[DFT (PBEsol)] NiPtSi₂ [Pmn2₁]: atomic volume = 13.4 Å³/atom